Calculated properties

1. P42/nmc tetragonal ZrO₂:(Nb,N), Nb on 6.25% of cation sites, N on 3.12% of anion sites, relaxed lattice parameters and positions (zero stress), one Zr₃₀Nb₂O₆₂N₂ SQS, no configurational averaging: r2SCAN+rVV10 mean BEC of Nb 5.90 e, mean BEC of Zr 5.48 e, mean BEC of O -2.74 e, mean BEC of N -3.17 e
2. P42/nmc tetragonal ZrO₂:(Nb,N), Nb on 3.12% of cation sites, N on 1.56% of anion sites, relaxed lattice parameters and positions (zero stress), one Zr₃₁NbO₆₃N SQS, no configurational averaging: r2SCAN+rVV10 mean BEC of Nb 5.81 e, mean BEC of Zr 5.47 e, mean BEC of O -2.73 e, mean BEC of N -3.16 e